Calculated properties

compound  symmetry  system  functional  remark  result
filled beta-Mn-type Mo3Pd2N  -  V at infinite dilution  r²SCAN  it replaces Mo  enthalpy of dissolution per solute atom at saturation 0.95 eV; ΔV -2.0 Å³ per solute atom
V2B3  Cmcm  dilute point defect Ba_V  r²SCAN  -  enthalpy of dissolution per solute atom at saturation 11.52 eV; ΔV 14.9 Å³ per solute atom
Ta3Al2C  P4132  dilute point defect O_C  r²SCAN  -  enthalpy of dissolution per solute atom at saturation 1.54 eV; ΔV -1.9 Å³ per solute atom
Re3As7  Im-3m  Mn at infinite dilution  r²SCAN  it replaces As  enthalpy of dissolution per solute atom at saturation -0.67 eV; ΔV -3.9 Å³ per solute atom; solute magnetic moment 3.9 μB
LaScSb  I4/mmm  dilute Mn solute  r2SCAN+rVV10  it replaces Sb  enthalpy of dissolution per solute atom at saturation 0.70 eV; ΔV -1.8 Å³ per solute atom; solute magnetic moment -4.0 μB
Zr4Fe2N  Fd-3m  Si at infinite dilution  r²SCAN  it replaces Fe  enthalpy of dissolution per solute atom at saturation 0.65 eV; ΔV 2.3 Å³ per solute atom
fluorite-type CoSi2  Fm-3m  dilute Cr solute  r²SCAN  it replaces Si  enthalpy of dissolution per solute atom at saturation 0.98 eV; ΔV 0.4 Å³ per solute atom
Zr5SiSb3  P63/mcm  Rh at infinite dilution  r²SCAN  it replaces Si  enthalpy of dissolution per solute atom at saturation 0.20 eV; ΔV 1.6 Å³ per solute atom
cubic Ti2C  -  Au at infinite dilution  r²SCAN  it replaces Ti  enthalpy of dissolution per solute atom at saturation 4.16 eV; ΔV -0.7 Å³ per solute atom
ScNbB4  Immm  Pd at infinite dilution  r²SCAN  it replaces Nb  enthalpy of dissolution per solute atom at saturation 1.94 eV; ΔV 1.6 Å³ per solute atom
Cr3Ge  Pm-3n  dilute As solute  r²SCAN  it replaces Ge  enthalpy of dissolution per solute atom at saturation 0.93 eV; ΔV -1.1 Å³ per solute atom
NbCrGe  P-62m  dilute point defect B_Ge  r²SCAN  -  enthalpy of dissolution per solute atom at saturation 0.80 eV; ΔV -13.2 Å³ per solute atom; solute magnetic moment -0.2 μB
Co2FeSi  Fm-3m  dilute Sr solute  r²SCAN  it replaces Fe  enthalpy of dissolution per solute atom at saturation 4.39 eV; ΔV 14.9 Å³ per solute atom
Sc6In2O  Fm-3m  Ag at infinite dilution  r²SCAN  it replaces In  enthalpy of dissolution per solute atom at saturation 0.43 eV; ΔV -3.9 Å³ per solute atom
Mg5Pd2  P63/mmc  Cr at infinite dilution  r²SCAN  it replaces Pd  enthalpy of dissolution per solute atom at saturation 0.87 eV; ΔV 8.3 Å³ per solute atom; solute magnetic moment 3.8 μB
Pd4S  P-421c  dilute Si solute  r²SCAN  it replaces S  enthalpy of dissolution per solute atom at saturation 0.23 eV; ΔV -0.9 Å³ per solute atom
AlB2-type TaB2  P6/mmm  Cr at infinite dilution  r²SCAN  it replaces Ta  enthalpy of dissolution per solute atom at saturation -0.24 eV; ΔV -2.0 Å³ per solute atom; solute magnetic moment 2.7 μB
CsCl-type RuSi  Pm-3m  Ti at infinite dilution  r²SCAN  it replaces Si  enthalpy of dissolution per solute atom at saturation 0.19 eV; ΔV 3.3 Å³ per solute atom
CaPd2P2  I4/mmm  Mn at infinite dilution  r²SCAN  it replaces Pd  enthalpy of dissolution per solute atom at saturation 0.29 eV; ΔV 0.3 Å³ per solute atom; solute magnetic moment 3.5 μB
WC-type WN  -  Ge at infinite dilution  r²SCAN  it replaces W  enthalpy of dissolution per solute atom at saturation 1.28 eV; ΔV 3.8 Å³ per solute atom
orthorhombic NiSi  Pnma  In at infinite dilution  r²SCAN  it replaces Si  enthalpy of dissolution per solute atom at saturation 0.93 eV; ΔV 8.4 Å³ per solute atom
Mo9Se11  P63/m  dilute Ni solute  r²SCAN  it replaces Mo  enthalpy of dissolution per solute atom at saturation 0.37 eV; ΔV -1.5 Å³ per solute atom
HfCrP  Pnma  La at infinite dilution  r²SCAN  it replaces Hf  enthalpy of dissolution per solute atom at saturation 2.70 eV; ΔV 16.2 Å³ per solute atom
MgAg2In  Fm-3m  Pt at infinite dilution  r²SCAN  it replaces Ag  enthalpy of dissolution per solute atom at saturation 0.23 eV; ΔV -4.4 Å³ per solute atom
B2 NiAl  Pm-3m  dilute Mn solute  r²SCAN  it replaces Al  enthalpy of dissolution per solute atom at saturation 0.12 eV; ΔV 1.2 Å³ per solute atom; solute magnetic moment 3.7 μB
Mo5Ge3  I4/mcm  Si at infinite dilution  r²SCAN  it replaces Ge  enthalpy of dissolution per solute atom at saturation -0.07 eV; ΔV -2.7 Å³ per solute atom
Ti2AlC MAX phase  P63/mmc  dilute point defect B_C  r²SCAN  -  enthalpy of dissolution per solute atom at saturation 0.99 eV; ΔV 2.4 Å³ per solute atom; binding energy E_b of the most strongly bound adjacent solute–vacancy pair 0.10 eV
Ti3NbN4  Pm-3m  In at infinite dilution  r²SCAN  it replaces Nb  enthalpy of dissolution per solute atom at saturation 2.49 eV; ΔV 4.1 Å³ per solute atom
Ni4GeSi3  P21/m  dilute As solute  r²SCAN  it replaces Ge  enthalpy of dissolution per solute atom at saturation 0.31 eV; ΔV 0.8 Å³ per solute atom
Mo15S19  P63/m  Mn at infinite dilution  r²SCAN  it replaces S  enthalpy of dissolution per solute atom at saturation 0.68 eV; ΔV -0.9 Å³ per solute atom; solute magnetic moment 4.2 μB
Y8Si11  Imm2  Ga at infinite dilution  r²SCAN  it replaces Si  enthalpy of dissolution per solute atom at saturation 0.07 eV; ΔV 2.3 Å³ per solute atom
Hf2TiN2  C2/m  Mn at infinite dilution  r²SCAN  it replaces Ti  enthalpy of dissolution per solute atom at saturation 0.95 eV; ΔV -2.4 Å³ per solute atom; solute magnetic moment 2.8 μB